First-principles data

* Ba3Lu2O7 in I4/mmm: r2SCAN volume per atom 16.7 Å3/atom